| formula | space group | case | functional | volume per atom [Å³/atom] |
|---|---|---|---|---|
| BaMnPbBi | No. 44 | +3.6% uniaxial strain parallel to [001] | PBE | 33 |
| ZnSnBi2 | R3m | - | PET-MAD-S 1.6 (machine-learned potential) | 35 |
| Mg$_2$Zn$_2$Se$_3$Te | No. 8 | - | PBE | 27 |
| LuLaRu6Sn4 | P6/mmm | at 3 GPa | PBEsol | 19 |
| ordered Cd$_{0.5}$Hg$_{0.5}$Te | No. 156 | at a pressure of 1.5 GPa | revPBE+U | 36 |
| Al$_6$P$_3$As$_2$Sb | No. 156 | - | PW91 | 24 |
| Hf$_4$VTa$_5$Si$_6$ | No. 143 | - | PBEsol | 16 |
| Fe$_2$Pt$_3$Ni$_3$ | No. 12 | (001) biaxial strain, ε = -1% | PBE | 13 |
| Cr3PtN | Pm-3m | spins ferromagnetic | PBE | 11 |
| Ir$_3$NiSi$_8$ | No. 47 | - | PBEsol | 15 |
| Al$_2$Se$_2$ClBr | No. 25 | - | PBEsol+D3(BJ) | 21 |
| BaAg2ZrTe4 | Cmm2 | - | PBEsol | 33 |